Calculated properties

Formula & Space group & Theory & Result \\
\hline
RbNaTeI6 & P312 & PBEsol+D4 & elastic constant C$_{11}$ 15.35 GPa; elastic constant C$_{12}$ 12.14 GPa; elastic constant C$_{13}$ 7.53 GPa; elastic constant C$_{33}$ 11.88 GPa; elastic constant C$_{44}$ 4.54 GPa \\
Zr8Pd & I4/mmm & MACE-MPA-0 (machine-learned potential) & elastic constant C$_{11}$ 75.79 GPa; elastic constant C$_{12}$ 125.8 GPa; elastic constant C$_{13}$ 81.22 GPa; elastic constant C$_{33}$ 109.3 GPa; elastic constant C$_{44}$ 34.09 GPa \\
HgMgS$_2$ & R-3m, rhombohedral & PET-OMAD-S (machine-learned potential) & elastic constant C$_{11}$ 53.60 GPa; elastic constant C$_{12}$ 27.10 GPa; elastic constant C$_{13}$ 32.41 GPa; elastic constant C$_{33}$ 193.2 GPa; elastic constant C$_{44}$ 0.92 GPa \\
Pd2AgSn & Fm-3m & SevenNet-0 (machine-learned potential) & elastic constant C$_{11}$ 121.8 GPa; elastic constant C$_{12}$ 123.4 GPa; elastic constant C$_{44}$ 31.57 GPa \\